First-principles data

- AlH2(Me-amd) adsorbed on Al/Co-terminated CoAl(110), Me-amd: N,N'-dimethylacetamidinate: detailed balance with unit sticking on RPBE//rev-vdW-DF2 (remark: the same calculation in rev-vdW-DF2 missed its lab check on binding energies) log10 of the thermal desorption rate constant k_des in s⁻¹ at 200 °C -11.7, log10 of the thermal desorption rate constant k_des in s⁻¹ at 300 °C -6.7, log10 of the thermal desorption rate constant k_des in s⁻¹ at 400 °C -3.1